{"formula": "substrate-free HfO2 film with a thickness of 6 cation layers, cut parallel to the (001) plane of the polar Pca21 crystal", "case": "polar axis ∥ c, per 1×2 cell of 52 Å²: 2 OH⁻ on the positive face, 2 H⁺ on the negative face, 2 La-for-Hf substitutions, 1 O vacancy, with La in the surface cation layer at the positive end of the polarization", "xc": "r2SCAN+rVV10", "remark": "not checked against measurements", "mean effective coordination number of La": 6.1, "mean bond length of La [Å]": 2.457, "mean Bader charge of La [e]": 2.17, "shortest distance from La to La [Å]": 3.67, "shortest distance from La to O vacancy [Å]": 2.20, "mean change in the bond vectors far from the dopants [Å]": 0.02}